Formula, Symmetry, Functional, Average Mo-site bond length (9 nearest neighbors) [Å]
MoAsP, No. 12, DFT (r2SCAN), 2.616